Relaxed structures from a DFT study of Zn on Si's site near the interface of amorphous SiO2 on amorphous InGaZnO4

They can include metastable forms and reference structures, such as a clean host or a free molecule. Learned potentials proposed many of the starting structures, and made any amorphous part.

A periodic cell (Ga20In20O150Si34Zn21, charge -1, net moment 1 μB), relaxed in r2SCAN:
245
Lattice="11 0 0 0 11 0 0 0 26.3236" pbc="T T T"
O 7.021 1.522 0.033
O 6.477 4.263 0.152
Si 9.445 9.928 0.23
O 4.539 10.113 0.189
O 4.71 2.213 0.318
O 1.537 7.354 0.446
O 7.855 9.524 0.405
Zn 8.827 1.974 0.631
In 4.948 5.658 0.567
O 1.852 10.282 0.723
O 9.896 0.407 0.786
Ga 5.548 0.583 0.787
Zn 0.151 5.989 0.837
O 2.046 2.516 1.1
O 6.274 7.29 1.09
O 10.198 8.826 1.144
O 9.22 6.068 1.329
In 0.859 0.869 1.619
In 8.221 7.779 1.739
Ga 0.995 8.662 1.855
O 8.892 3.205 2.136
O 0.785 4.813 2.339
Zn 2.518 3.905 2.37
O 5.979 10.931 2.413
O 4.122 5.306 2.472
Zn 4.546 9.48 2.601
O 2.712 8.542 2.755
Ga 10.452 3.654 2.945
O 5.924 2.873 3.083
O 0.611 10.282 3.125
O 0.14 7.49 3.153
O 3.493 0.031 3.303
O 0.29 2.052 3.285
Zn 7.748 2.515 3.508
Zn 3.611 7.034 3.615
O 8.078 8.646 3.611
Ga 5.394 4.532 3.679
O 3.228 2.872 3.766
Zn 7.318 10.398 3.766
O 6.856 5.646 3.937
In 4.918 1.305 4.018
Zn 0.67 5.901 4.105
Ga 2.204 10.012 4.051
O 8.513 0.866 4.231
O 5.075 8.269 4.162
O 10.179 4.513 4.595
In 9.922 8.208 4.649
In 10.594 0.634 4.678
Zn 6.769 7.463 4.78
O 2.44 6.152 4.891
O 6.11 10.957 5.237
Ga 2.492 2.247 5.284
O 1.676 0.618 5.429
O 4.751 4.622 5.428
In 8.202 4.995 5.442
O 7.218 3.118 5.552
O 2.59 9.096 5.605
O 10.468 9.837 5.73
O 8.576 7.02 5.778
Zn 4.972 9.389 5.862
O 4.209 1.913 6.016
O 0.209 6.994 6.04
Ga 3.14 4.995 6.243
In 7.865 1.21 6.344
O 10.063 1.847 6.345
O 1.791 3.621 6.38
Zn 10.756 3.66 6.367
Ga 1.927 7.571 6.412
Ga 5.572 3.479 6.694
O 6.156 7.988 6.84
In 1.978 10.495 7.236
O 9.372 4.818 7.296
O 3.164 6.481 7.358
Ga 10.006 6.643 7.438
O 4.208 10.145 7.548
O 8.096 10.494 7.508
O 6.114 1.825 7.62
O 6.542 4.926 7.581
Zn 9.977 9.823 7.594
Ga 4.479 0.962 7.71
O 3.974 3.961 7.904
Ga 7.471 8.778 7.86
Zn 5.297 6.609 7.989
O 1.565 8.595 8.095
O 2.707 1.276 8.266
O 9.189 8.102 8.253
Zn 10.33 1.647 8.363
O 8.471 2.251 8.45
O 0.281 10.959 8.443
Ga 2.364 3.074 8.451
Ga 7.908 4.066 8.586
O 0.379 6.117 8.704
O 0.519 3.227 8.808
In 2.254 6.989 9.35
Ga 6.829 1.48 9.377
O 4.352 7.616 9.448
O 6.832 9.043 9.591
O 5.032 0.695 9.684
Ga 10.734 4.688 9.65
In 4.76 9.594 9.717
Zn 4.857 4.187 9.841
O 6.613 3.304 9.905
O 8.906 4.912 9.923
Zn 0.896 9.671 9.961
O 3.144 3.08 10.242
O 6.214 5.965 10.517
O 3.388 5.618 10.571
O 2.827 10.121 10.697
O 7.663 0.706 10.827
In 3.126 1.141 10.903
In 8.345 9.659 10.853
O 10.294 10.357 10.85
O 1.342 8.026 11.044
Ga 7.893 5.827 11.232
O 0.476 4.994 11.324
Ga 4.748 6.738 11.278
O 9.766 2.54 11.43
Zn 2.312 4.286 11.503
O 8.966 7.259 11.672
Ga 10.573 0.922 11.82
In 7.738 2.663 11.78
O 1.275 1.611 11.932
O 4.756 8.515 11.992
O 5.719 2.517 12.315
In 0.135 6.915 12.342
Zn 10.515 3.884 12.644
O 7.69 4.618 12.626
In 2.694 8.953 12.667
O 7.586 9.492 12.791
O 3.603 1.111 12.994
O 4.567 5.717 13.045
O 2.198 6.893 13.341
O 9.933 0.075 13.403
O 2.438 4.191 13.437
Si 5.104 1.532 13.482
Zn 8.524 7.91 13.516
Ga 5.765 9.197 13.476
O 5.929 0.134 13.619
Zn 7.912 0.215 13.703
O 10.411 8.414 13.675
O 1.385 10.179 13.715
O 10.368 5.525 13.761
In 5.963 4.218 13.857
Si 3.116 5.644 13.853
In 1.913 2.052 13.95
O 8.214 2.099 14.022
O 10.855 2.684 14.131
Si 10.854 9.907 14.115
O 6.663 7.737 14.326
O 4.097 9.212 14.472
O 5.084 2.525 14.729
Si 9.469 2.552 14.975
Si 9.794 5.465 15.272
O 3.416 5.698 15.443
O 8.67 6.657 15.41
O 9.105 4.03 15.546
O 6.372 5.301 15.494
Si 7.015 6.734 15.569
O 10.434 10.049 15.688
O 2.119 2.048 15.935
Si 4.079 9.687 16.039
O 9.74 1.563 16.224
O 5.442 10.528 16.256
O 10.966 5.682 16.356
O 7.951 10.736 16.44
O 2.804 10.569 16.456
Si 9.551 0.013 16.634
O 4.475 3.757 16.907
Si 3.644 5.115 16.94
O 6.636 7.445 16.964
Si 2.522 1.047 17.103
O 4.175 8.447 17.064
Si 6.563 0.166 17.203
O 6.368 1.769 17.286
O 2.178 4.866 17.585
Si 5.048 2.575 17.816
Si 0.654 5.351 17.77
Si 5.258 7.51 17.816
O 4.492 6.099 17.916
O 3.848 1.492 17.954
O 1.328 0.934 18.192
O 9.973 10.746 18.157
O 10.833 4.246 18.615
O 0.642 6.721 18.625
O 6.522 10.567 18.71
Si 0.032 0.578 19.062
O 5.524 3.25 19.217
O 5.763 8.093 19.244
O 10.232 1.892 19.557
O 2.683 7.926 19.755
Si 5.883 9.609 19.843
Si 10.617 3.394 19.969
Si 1.299 7.12 20.029
O 4.338 9.981 20.2
O 0.451 10.718 20.339
O 3.361 3.925 20.481
Si 4.965 3.942 20.551
O 5.409 5.489 20.783
O 0.297 8.123 20.8
O 0.943 3.303 20.891
O 9.462 4.065 20.892
Si 3.441 8.82 20.885
O 1.593 5.837 20.971
O 6.704 9.683 21.222
Si 2.076 4.338 21.35
Si 0.731 9.565 21.41
O 5.455 3.08 21.808
O 4.343 7.806 21.758
O 2.306 9.524 21.785
Si 5.264 6.514 22.032
O 6.75 7.011 22.387
Si 9.104 3.899 22.463
O 7.961 2.767 22.593
O 6.186 0.773 22.742
O 10.901 9.826 22.737
Si 6.795 10.273 22.749
Si 6.421 2.351 22.849
O 2.432 4.271 22.938
O 8.384 10.455 23.022
O 8.57 5.295 23.096
O 9.104 7.919 23.214
O 10.43 3.525 23.312
O 4.612 5.732 23.302
Si 7.979 6.775 23.388
Si 9.548 9.46 23.494
O 6.118 9.374 23.888
Si 3.229 5.218 23.999
O 5.969 2.888 24.308
O 2.253 6.483 24.329
Si 10.602 3.643 24.938
O 7.472 6.745 24.942
O 2.617 9.054 24.944
O 2.976 0.725 25.019
O 9.894 9.739 25.031
O 0.779 2.675 25.45
O 3.587 4.435 25.388
O 10.63 5.189 25.447
O 9.092 3.219 25.506
Si 2.574 7.546 25.509
Zn 2.813 2.53 25.576
In 6.06 8.504 25.709
Si 2.958 10.383 25.821
Si 6.046 2.788 25.901
O 4.146 7.284 25.92
In 8.41 5.157 26.029

A periodic cell (Ga20In20O150Si34Zn21), relaxed in HSE06:
245
Lattice="11 0 0 0 11 0 0 0 26.3236" pbc="T T T"
O 6.378 4.285 0.172
Si 9.31 9.981 0.164
O 6.999 1.664 0.322
O 7.642 9.698 0.325
O 1.404 2.674 0.364
O 9.7 0.453 0.516
O 4.513 2.483 0.517
In 4.832 5.659 0.541
O 1.407 7.656 0.469
Zn 8.965 2.141 0.582
Zn 0.281 5.931 0.643
Ga 6.353 0.018 0.712
O 6.544 7.044 0.796
O 2.707 10.871 0.846
O 9.357 6.133 1.042
O 9.937 8.947 1.255
In 8.284 7.657 1.816
Ga 0.732 8.671 2.009
In 1.767 1.268 2.057
Zn 3.98 9.86 2.071
O 8.885 3.286 2.168
O 0.774 4.892 2.307
O 5.801 10.722 2.419
O 4.271 5.427 2.526
O 2.606 8.59 2.801
Ga 10.486 3.693 2.89
Zn 2.564 4.498 2.932
O 0.67 10.359 2.986
O 0.238 2.059 3.235
O 5.877 2.836 3.157
O 10.906 7.528 3.233
O 3.31 0.145 3.441
Zn 7.734 2.461 3.419
O 2.853 2.689 3.438
O 7.963 8.529 3.633
Ga 5.504 4.555 3.675
Zn 3.604 7.183 3.753
Zn 7.153 10.247 3.821
O 6.968 5.613 3.932
In 4.965 1.207 4.004
Ga 2.083 9.982 4.149
O 8.391 0.783 4.158
Zn 0.523 5.971 4.176
O 5.044 8.146 4.49
In 10.477 0.643 4.556
O 10.197 4.494 4.588
O 2.425 5.818 4.568
In 9.736 8.214 4.771
Zn 6.702 7.335 4.947
Ga 2.436 2.188 5.17
O 6.077 10.93 5.305
O 1.539 0.6 5.41
O 4.702 4.567 5.37
In 8.268 4.914 5.434
O 7.188 3.128 5.566
O 2.397 9.057 5.676
O 10.386 9.876 5.666
O 4.134 1.874 5.87
O 8.507 6.944 5.862
Zn 4.983 9.299 6.023
O 0.123 6.995 6.052
Ga 3.081 5.005 6.185
In 7.798 1.217 6.309
O 9.959 1.832 6.272
O 1.78 3.566 6.283
Zn 10.762 3.608 6.372
Ga 1.699 7.682 6.645
Ga 5.561 3.544 6.691
O 6.205 7.979 7.074
O 9.368 4.792 7.307
O 2.846 6.432 7.296
In 1.904 10.556 7.255
Ga 9.924 6.62 7.486
O 8.084 10.556 7.515
Ga 4.427 0.974 7.621
O 6.023 1.872 7.587
O 6.546 4.922 7.621
Zn 9.953 9.89 7.561
O 4.133 10.156 7.553
O 3.916 3.962 7.842
Ga 7.494 8.877 7.977
O 2.676 1.3 8.156
O 9.205 8.156 8.239
O 1.514 8.676 8.24
Zn 10.241 1.663 8.335
O 0.227 0.009 8.446
O 8.388 2.251 8.444
Ga 2.306 3.067 8.372
Zn 5.718 6.623 8.426
Ga 7.888 4.048 8.606
O 0.466 3.266 8.71
O 0.323 6.173 8.749
Ga 6.724 1.532 9.378
In 2.258 6.952 9.393
O 4.299 7.63 9.466
O 4.966 0.713 9.653
Ga 10.728 4.699 9.651
O 6.82 9.151 9.681
In 4.704 9.613 9.722
Zn 4.736 4.077 9.777
O 6.535 3.349 9.912
O 8.898 4.898 9.921
Zn 0.857 9.654 10.023
O 3.037 3.034 10.186
O 6.307 6.19 10.43
O 3.467 5.557 10.556
O 2.811 10.138 10.732
O 7.598 0.79 10.809
In 8.303 9.822 10.944
O 10.277 10.409 10.888
In 3.105 1.143 10.97
O 1.372 7.991 11.085
Ga 7.928 5.843 11.236
O 0.493 4.983 11.315
Ga 4.769 6.728 11.306
O 9.758 2.531 11.477
Zn 2.318 4.268 11.503
O 9.026 7.212 11.733
In 7.734 2.656 11.824
Ga 10.59 0.937 11.916
O 1.283 1.633 12.007
O 4.756 8.503 12.009
O 5.718 2.525 12.344
In 0.145 6.906 12.383
O 7.621 4.625 12.583
Zn 10.553 3.875 12.659
In 2.709 8.927 12.703
O 7.613 9.517 12.861
O 3.609 1.138 13.03
O 4.586 5.712 13.045
O 2.473 4.178 13.432
O 2.225 6.872 13.367
O 9.941 0.058 13.467
Si 5.116 1.539 13.51
Zn 8.547 7.907 13.537
Ga 5.784 9.192 13.483
O 5.94 0.144 13.629
O 10.437 8.404 13.723
O 1.399 10.153 13.72
O 10.405 5.505 13.789
Zn 7.912 0.198 13.94
In 5.964 4.213 13.884
Si 3.141 5.625 13.87
In 1.943 2.08 14.02
O 8.247 2.111 14.057
O 10.882 2.687 14.153
Si 10.881 9.893 14.159
O 6.674 7.726 14.337
O 4.127 9.211 14.465
O 5.095 2.531 14.755
Si 9.502 2.567 15.003
Si 9.82 5.47 15.296
O 8.688 6.652 15.402
O 6.399 5.291 15.498
O 3.443 5.626 15.456
O 9.136 4.038 15.575
Si 7.037 6.722 15.574
O 10.485 10.055 15.738
O 2.094 2.01 16.002
Si 4.122 9.684 16.028
O 9.796 1.583 16.248
O 5.478 10.54 16.233
O 7.984 10.808 16.343
O 10.971 5.707 16.39
O 2.841 10.548 16.431
Si 9.591 0.038 16.649
O 4.476 3.742 17.017
Si 3.642 5.098 16.98
O 6.67 7.415 16.976
O 4.233 8.447 17.038
Si 2.533 0.987 17.137
Si 6.599 0.185 17.171
O 6.367 1.773 17.329
O 2.165 4.875 17.614
Si 0.658 5.416 17.812
Si 5.287 7.502 17.811
Si 5.038 2.537 17.9
O 4.487 6.115 17.917
O 3.853 1.439 17.982
O 1.373 0.766 18.24
O 9.935 10.78 18.19
O 0.713 6.829 18.588
O 6.641 10.524 18.637
O 10.79 4.393 18.717
Si 0.042 0.553 19.1
O 5.791 8.1 19.23
O 5.48 3.136 19.344
O 10.363 1.947 19.512
O 2.738 8.121 19.667
Si 5.986 9.617 19.796
Si 10.588 3.446 20.01
Si 1.426 7.218 19.966
O 4.474 10.076 20.187
O 0.339 10.718 20.428
O 3.311 3.654 20.667
Si 4.906 3.828 20.673
O 5.164 5.426 20.791
O 1.872 5.907 20.793
Si 3.512 8.95 20.83
O 9.337 3.882 20.944
O 0.428 8.12 20.854
O 0.846 3.506 21.009
O 6.869 9.708 21.128
Si 2.096 4.421 21.377
Si 0.786 9.582 21.466
O 4.387 7.883 21.67
O 2.382 9.655 21.74
O 5.509 3.119 21.974
Si 5.229 6.544 21.955
O 6.799 6.854 22.126
Si 9.104 3.793 22.542
O 6.233 0.718 22.744
Si 6.905 10.25 22.666
O 0.003 9.747 22.849
O 7.932 2.744 22.857
Si 6.393 2.288 23.014
O 2.376 4.566 22.974
O 9.11 7.891 22.957
O 8.482 10.459 23.008
O 8.702 5.275 23.067
Si 8.015 6.732 23.157
O 4.605 5.959 23.348
O 10.425 3.361 23.384
Si 9.573 9.367 23.454
O 6.241 9.23 23.696
Si 3.176 5.515 24.016
O 2.325 6.85 24.385
O 5.882 2.671 24.499
O 3.247 0.978 24.736
O 7.435 6.767 24.681
Si 10.684 3.654 24.964
O 2.676 9.364 25.085
O 9.718 9.383 25.053
O 0.364 5.023 25.322
O 3.541 4.698 25.38
Zn 3.074 2.698 25.534
In 6.08 8.345 25.491
O 0.523 2.323 25.577
O 9.168 3.582 25.619
Si 2.567 7.855 25.629
Si 3.361 10.727 25.666
In 8.108 5.317 26.017
Si 5.886 2.759 26.114
O 4.946 10.222 26.112
O 4.087 7.498 26.19

A periodic cell (Ga20In20O150Si34Zn21, charge -1, net moment 1 μB), relaxed in HSE06:
245
Lattice="11 0 0 0 11 0 0 0 26.3236" pbc="T T T"
O 6.999 1.538 0.041
O 6.451 4.274 0.137
O 4.538 10.134 0.131
Si 9.45 9.92 0.204
O 4.692 2.212 0.298
O 1.529 7.362 0.45
O 7.864 9.517 0.375
Zn 8.815 1.981 0.602
In 4.941 5.669 0.568
O 9.889 0.407 0.739
O 1.871 10.301 0.718
Ga 5.527 0.589 0.771
Zn 0.13 5.991 0.808
O 6.28 7.293 1.044
O 2.1 2.47 1.111
O 10.201 8.84 1.137
O 9.194 6.084 1.303
In 0.824 0.847 1.591
In 8.214 7.796 1.704
Ga 0.99 8.66 1.862
O 8.879 3.197 2.129
O 0.767 4.8 2.319
Zn 2.509 3.922 2.393
O 5.948 10.922 2.393
O 4.122 5.309 2.47
Zn 4.533 9.486 2.645
O 2.698 8.546 2.768
Ga 10.438 3.645 2.927
O 5.898 2.861 3.109
O 0.608 10.287 3.107
O 0.254 2.03 3.236
O 0.123 7.493 3.156
O 3.491 0.016 3.361
Zn 7.729 2.518 3.494
Zn 3.585 7.037 3.636
O 8.064 8.655 3.569
Ga 5.367 4.519 3.691
Zn 7.31 10.414 3.742
O 3.2 2.861 3.778
O 6.831 5.619 3.939
In 4.898 1.308 4.035
Zn 0.65 5.9 4.093
Ga 2.174 10.013 4.065
O 8.497 0.88 4.231
O 5.061 8.261 4.183
O 10.172 4.5 4.58
In 9.892 8.201 4.63
In 10.574 0.645 4.664
Zn 6.765 7.452 4.74
O 2.412 6.144 4.903
O 6.108 10.969 5.223
Ga 2.482 2.239 5.299
O 1.641 0.622 5.434
O 4.722 4.617 5.438
In 8.207 4.995 5.414
O 7.21 3.137 5.569
O 2.534 9.095 5.617
O 8.543 7.016 5.719
O 10.425 9.841 5.676
Zn 4.999 9.4 5.875
O 4.194 1.906 6.018
O 0.181 7.007 6.049
In 7.847 1.223 6.336
O 10.04 1.847 6.335
Ga 3.114 4.988 6.256
O 1.77 3.617 6.378
Zn 10.736 3.659 6.369
Ga 1.901 7.568 6.428
Ga 5.561 3.491 6.699
O 6.156 8.007 6.864
In 1.96 10.491 7.237
O 9.347 4.84 7.281
O 3.136 6.476 7.367
Ga 10.009 6.639 7.454
Zn 9.964 9.822 7.543
O 4.193 10.154 7.544
O 8.092 10.507 7.484
O 6.089 1.833 7.617
O 6.5 4.926 7.614
Ga 4.455 0.97 7.707
O 3.937 3.944 7.905
Ga 7.466 8.804 7.869
Zn 5.296 6.63 7.996
O 1.565 8.596 8.114
O 2.682 1.266 8.241
O 9.175 8.103 8.216
Zn 10.304 1.64 8.355
O 8.443 2.269 8.441
O 0.256 10.943 8.428
Ga 2.337 3.052 8.457
Ga 7.889 4.078 8.586
O 0.376 6.115 8.719
O 0.496 3.227 8.802
Ga 6.792 1.518 9.37
In 2.255 6.993 9.359
O 4.343 7.631 9.459
O 6.828 9.1 9.592
O 5.006 0.703 9.678
Ga 10.733 4.686 9.662
In 4.739 9.607 9.695
Zn 4.823 4.171 9.817
O 6.592 3.325 9.914
O 8.907 4.894 9.921
Zn 0.877 9.664 9.972
O 3.111 3.055 10.246
O 6.25 6.022 10.527
O 3.415 5.612 10.559
O 2.831 10.125 10.713
O 7.639 0.751 10.803
In 3.133 1.135 10.948
In 8.314 9.752 10.851
O 10.277 10.381 10.86
O 1.345 8.012 11.057
Ga 7.91 5.816 11.24
O 0.48 4.983 11.331
Ga 4.766 6.739 11.28
O 9.772 2.517 11.469
Zn 2.323 4.299 11.502
O 9.007 7.207 11.703
In 7.747 2.66 11.785
Ga 10.59 0.913 11.874
O 1.291 1.587 11.982
O 4.748 8.502 12.017
O 5.743 2.507 12.326
In 0.137 6.902 12.358
O 7.689 4.599 12.621
Zn 10.524 3.874 12.663
In 2.701 8.926 12.674
O 7.587 9.502 12.775
O 3.625 1.137 13.019
O 4.579 5.703 13.046
O 2.216 6.877 13.341
O 9.95 0.043 13.435
O 2.458 4.188 13.438
Si 5.133 1.537 13.498
Zn 8.533 7.918 13.496
Ga 5.772 9.194 13.483
O 5.943 0.132 13.639
O 10.419 8.392 13.698
O 1.398 10.126 13.729
Zn 7.925 0.199 13.77
O 10.392 5.507 13.782
In 5.981 4.223 13.86
Si 3.135 5.636 13.858
In 1.941 2.08 13.973
O 8.249 2.085 14.037
O 10.879 2.672 14.149
Si 10.872 9.875 14.141
O 6.705 7.762 14.35
O 4.121 9.213 14.487
O 5.13 2.536 14.736
Si 9.496 2.539 14.991
Si 9.813 5.452 15.288
O 3.431 5.685 15.445
O 8.693 6.638 15.427
O 6.384 5.319 15.478
O 9.132 4.015 15.564
Si 7.046 6.737 15.578
O 10.451 10.027 15.713
O 2.149 2.024 15.946
Si 4.109 9.681 16.051
O 9.771 1.546 16.234
O 5.467 10.526 16.274
O 10.983 5.677 16.368
O 7.971 10.745 16.448
O 2.835 10.555 16.477
Si 9.574 0.002 16.649
O 4.484 3.753 16.921
Si 3.661 5.115 16.945
O 6.669 7.432 16.979
Si 2.547 1.031 17.117
O 4.212 8.438 17.064
Si 6.584 0.167 17.219
O 6.38 1.766 17.306
O 2.196 4.881 17.591
Si 5.06 2.572 17.829
Si 0.672 5.357 17.78
Si 5.289 7.502 17.819
O 4.516 6.098 17.912
O 3.864 1.488 17.968
O 1.35 0.913 18.198
O 9.99 10.74 18.171
O 10.856 4.253 18.627
O 0.654 6.729 18.627
O 6.552 10.562 18.719
Si 0.054 0.573 19.067
O 5.533 3.249 19.226
O 5.788 8.092 19.244
O 10.263 1.893 19.548
O 2.692 7.939 19.749
Si 5.906 9.604 19.844
Si 10.633 3.393 19.971
Si 1.316 7.127 20.026
O 4.362 9.979 20.195
O 0.467 10.72 20.347
O 3.369 3.91 20.494
Si 4.971 3.931 20.56
O 5.407 5.476 20.793
O 0.318 8.125 20.802
O 0.951 3.313 20.901
O 9.469 4.044 20.888
Si 3.457 8.825 20.875
O 1.62 5.842 20.957
O 6.724 9.686 21.22
Si 2.087 4.344 21.351
Si 0.752 9.566 21.41
O 4.355 7.805 21.741
O 5.465 3.063 21.808
O 2.326 9.531 21.777
Si 5.268 6.515 22.027
O 6.755 7.005 22.371
Si 9.114 3.891 22.459
O 7.966 2.766 22.593
O 6.206 0.767 22.746
O 10.918 9.822 22.733
Si 6.816 10.271 22.744
Si 6.433 2.345 22.849
O 2.436 4.289 22.937
O 8.402 10.449 23.018
O 8.58 5.297 23.059
O 9.112 7.915 23.18
O 10.428 3.516 23.32
O 4.606 5.755 23.302
Si 7.991 6.77 23.36
Si 9.562 9.447 23.476
O 6.138 9.37 23.876
Si 3.228 5.237 24
O 5.973 2.881 24.302
O 2.244 6.49 24.337
Si 10.589 3.657 24.946
O 7.484 6.741 24.91
O 2.603 9.056 24.941
O 2.94 0.727 24.982
O 9.906 9.707 25.015
O 3.583 4.444 25.376
O 10.588 5.215 25.419
Zn 2.763 2.539 25.505
O 0.751 2.738 25.536
O 9.072 3.244 25.499
Si 2.563 7.553 25.515
In 6.046 8.508 25.685
Si 2.953 10.395 25.795
Si 6.025 2.796 25.895
O 4.13 7.286 25.927
In 8.391 5.171 26.008

A periodic cell (Ga20In20O150Si34Zn21, charge -2), relaxed in HSE06:
245
Lattice="11 0 0 0 11 0 0 0 26.3236" pbc="T T T"
O 7.053 1.526 0.031
O 6.479 4.264 0.145
Si 9.465 9.92 0.23
O 4.541 10.101 0.212
O 4.748 2.206 0.262
Zn 8.93 1.977 0.434
O 7.878 9.512 0.412
O 1.543 7.314 0.45
In 4.928 5.617 0.568
Zn 0.159 5.909 0.722
O 9.937 0.394 0.76
Ga 5.54 0.602 0.768
O 1.854 10.197 0.75
O 6.32 7.24 1.035
O 10.213 8.818 1.139
O 2.202 2.286 1.193
O 9.233 6.056 1.289
In 0.911 0.849 1.652
In 8.248 7.765 1.705
Ga 1.011 8.644 1.837
O 8.972 3.157 2.023
Zn 2.513 3.712 2.347
O 0.812 4.774 2.282
O 5.954 10.962 2.412
O 4.15 5.306 2.49
Zn 4.532 9.505 2.633
O 2.712 8.53 2.785
Ga 10.485 3.626 2.9
O 5.945 2.859 3.142
O 0.617 10.287 3.146
O 0.148 7.503 3.166
O 0.309 2.054 3.342
Zn 7.773 2.441 3.303
O 3.517 10.994 3.461
Zn 3.621 7.005 3.61
O 8.076 8.634 3.572
Ga 5.356 4.504 3.72
Zn 7.323 10.399 3.732
O 3.296 2.948 3.895
O 6.841 5.605 3.935
Zn 0.712 5.883 4.007
In 4.92 1.32 4.066
Ga 2.181 9.964 4.077
O 8.503 0.89 4.204
O 5.076 8.267 4.181
O 10.188 4.507 4.548
In 9.906 8.178 4.638
In 10.584 0.636 4.68
Zn 6.772 7.434 4.731
O 2.422 6.154 4.914
O 6.145 10.971 5.241
Ga 2.495 2.227 5.325
In 8.231 4.963 5.372
O 1.64 0.627 5.493
O 4.766 4.668 5.492
O 2.53 9.085 5.65
O 7.196 3.154 5.651
O 8.553 6.986 5.731
O 10.37 9.839 5.685
Zn 5.012 9.403 5.868
O 4.207 1.895 6.071
O 0.181 7.014 6.067
Ga 3.12 4.979 6.25
In 7.834 1.222 6.314
O 10.022 1.851 6.34
Zn 10.744 3.656 6.324
O 1.777 3.609 6.412
Ga 1.902 7.547 6.429
Ga 5.577 3.5 6.738
O 6.16 8.009 6.868
O 9.351 4.822 7.282
In 1.982 10.489 7.261
O 3.126 6.459 7.383
Ga 9.987 6.634 7.442
O 8.08 10.531 7.525
Zn 9.956 9.834 7.554
O 4.212 10.15 7.557
Ga 4.474 0.967 7.741
O 6.107 1.822 7.657
O 6.48 4.929 7.706
O 3.947 3.937 7.934
Ga 7.465 8.812 7.872
Zn 5.305 6.622 7.995
O 1.579 8.6 8.149
O 9.171 8.107 8.221
O 2.704 1.251 8.317
Zn 10.321 1.649 8.344
O 0.261 10.945 8.431
O 8.469 2.266 8.482
Ga 2.354 3.049 8.479
Ga 7.908 4.069 8.592
O 0.362 6.124 8.727
O 0.52 3.215 8.843
Ga 6.836 1.491 9.383
In 2.258 6.979 9.361
O 4.356 7.619 9.468
O 6.832 9.073 9.605
O 5.033 0.68 9.713
Ga 10.742 4.684 9.66
In 4.747 9.595 9.699
Zn 4.86 4.175 9.818
O 6.619 3.299 9.946
O 8.916 4.89 9.938
Zn 0.888 9.642 9.955
O 3.143 3.059 10.275
O 3.407 5.62 10.578
O 6.243 5.992 10.562
O 2.84 10.112 10.73
O 7.663 0.726 10.838
In 8.331 9.716 10.849
In 3.146 1.126 10.935
O 10.292 10.349 10.865
O 1.353 8.003 11.071
Ga 7.914 5.811 11.249
O 0.49 4.978 11.335
Ga 4.763 6.737 11.287
O 9.781 2.502 11.48
Zn 2.335 4.296 11.514
O 9.001 7.218 11.697
In 7.757 2.67 11.777
Ga 10.599 0.893 11.858
O 1.299 1.566 11.982
O 4.75 8.492 12.036
O 5.764 2.51 12.358
In 0.14 6.896 12.352
O 7.703 4.601 12.64
Zn 10.541 3.857 12.658
In 2.699 8.924 12.674
O 7.586 9.493 12.777
O 3.636 1.137 13.02
O 4.583 5.695 13.059
O 9.959 0.037 13.43
O 2.219 6.876 13.359
Si 5.138 1.535 13.516
O 2.459 4.187 13.456
Zn 8.533 7.914 13.5
Ga 5.776 9.193 13.493
O 5.95 0.13 13.654
Zn 7.933 0.213 13.711
O 10.42 8.383 13.699
O 10.374 5.499 13.757
O 1.401 10.114 13.754
In 5.988 4.218 13.869
Si 3.141 5.635 13.87
In 1.949 2.069 13.968
O 8.261 2.086 14.051
Si 10.869 9.867 14.146
O 10.893 2.67 14.16
O 6.708 7.76 14.363
O 4.131 9.218 14.505
O 5.126 2.533 14.756
Si 9.509 2.534 15.001
Si 9.823 5.452 15.271
O 8.7 6.633 15.427
O 6.393 5.315 15.492
O 3.455 5.693 15.454
O 9.158 4.013 15.579
Si 7.055 6.733 15.587
O 10.425 10.014 15.712
O 2.161 2.014 15.942
Si 4.119 9.686 16.066
O 9.778 1.536 16.241
O 0.023 5.709 16.311
O 5.463 10.551 16.297
O 2.835 10.545 16.498
O 7.965 10.748 16.505
Si 9.569 10.994 16.663
O 4.476 3.758 16.948
Si 3.679 5.136 16.958
O 6.696 7.433 16.992
Si 2.549 1.029 17.121
O 4.239 8.443 17.078
Si 6.576 0.182 17.255
O 6.379 1.783 17.342
O 2.209 4.947 17.599
Si 0.672 5.387 17.741
Si 5.317 7.51 17.834
Si 5.05 2.578 17.858
O 4.55 6.104 17.925
O 3.86 1.486 17.98
O 1.351 0.925 18.198
O 10.012 10.725 18.178
O 10.859 4.24 18.522
O 0.579 6.741 18.612
O 6.521 10.581 18.756
Si 0.051 0.596 19.066
O 5.495 3.244 19.267
O 5.805 8.099 19.262
O 10.24 1.918 19.5
O 2.619 7.954 19.72
Si 10.608 3.428 19.891
Si 5.88 9.61 19.875
Si 1.231 7.165 20.011
O 4.323 9.956 20.192
O 3.316 4.058 20.441
O 0.464 10.793 20.375
Si 4.911 3.954 20.581
O 9.407 4.114 20.723
O 0.915 3.366 20.838
O 5.458 5.461 20.83
O 0.241 8.196 20.753
Si 3.401 8.809 20.86
O 1.505 5.9 20.974
Si 2.027 4.409 21.334
O 6.678 9.705 21.258
Si 0.711 9.605 21.411
O 4.269 7.759 21.71
O 5.271 3.041 21.845
O 2.284 9.52 21.773
Si 5.234 6.518 22.041
Si 9.005 3.974 22.287
O 7.849 2.852 22.38
O 6.671 7.124 22.397
O 6.174 0.799 22.736
O 10.884 9.856 22.735
Si 6.367 2.382 22.807
Si 6.785 10.307 22.779
O 2.408 4.317 22.905
O 8.474 5.375 22.875
O 8.374 10.497 23.033
O 10.316 3.616 23.137
O 9.07 7.963 23.152
O 4.592 5.738 23.305
Si 7.944 6.823 23.324
Si 9.529 9.482 23.485
O 6.122 9.431 23.936
Si 3.216 5.208 24.01
O 6.05 2.924 24.287
O 2.247 6.478 24.338
Si 10.537 3.709 24.761
O 7.484 6.743 24.881
O 2.939 0.686 25.047
O 2.631 9.027 24.955
O 9.88 9.712 25.023
O 0.707 2.812 25.261
O 10.513 5.262 25.304
O 9.028 3.268 25.352
O 3.583 4.44 25.389
Si 2.583 7.524 25.523
Zn 2.592 2.486 25.634
In 6.05 8.492 25.718
Si 2.951 10.352 25.847
Si 6.079 2.785 25.878
O 4.148 7.265 25.945
In 8.384 5.177 25.994
